DFT results

At the r2SCAN meta-GGA level, an O atom (neighbours Ga at 1.91 Å (which has 4 O), Zn at 1.97 Å (4 O), Zn at 2.05 Å (5 O), In at 2.63 Å (6 O); 1.75 Å from the defect) at an O vacancy (charge +2; the missing O was bonded to 1 In, 1 Ga and 1 Zn; nearest metals Ga at 1.7 Å, Zn at 2.4 Å, In at 2.9 Å, Zn at 3.1 Å and In at 3.6 Å) in amorphous InGaZnO₄ generated with a cooling rate of 270 K/ps (remark: such values missed their lab check; a learned potential made the glass; the structure isn't a minimum in HSE06) shows a quadrupole coupling C_Q of ¹⁷O of -5.04 MHz and a field-gradient asymmetry η of 0.65.